A random O atom in reduced-density amorphous InGaZnO4 (ρ = 5.24 g cm⁻³) (defect-free) was studied in r²SCAN with half a core hole (remark: such values missed their lab check; a learned potential made the glass), where its mean O K-edge absorption onset over 32 sites (cross-section threshold 0.25 Mb, 1 eV broadening, calibrated to the measured ZnO peak) equals 532.11 eV, its lowest O K-edge XAS onset energy among 32 sites (at a cross section of 0.25 Mb, broadened by 1 eV, aligned to the experimental ZnO peak) equals 531.25 eV, its upper end of the range of oxygen K-edge onsets across 32 sites (defined at 0.25 Mb, 1 eV spectral broadening, energy axis calibrated with the measured ZnO peak) equals 533.30 eV, its spread (1 s.d.) of the X-ray absorption onset at the oxygen K edge among 32 sites equals 0.63 eV, its mean O K-edge onset energy of the 3 sites coordinated by 2 Ga and 1 Zn (at a cross section of 0.25 Mb, 1 eV broadening, aligned to the experimental ZnO peak) equals 532.94 eV and its mean O K-edge onset energy of the 3 sites coordinated by 2 In and 2 Zn (at a cross section of 0.25 Mb, 1 eV broadening, aligned to the experimental ZnO peak) equals 531.57 eV.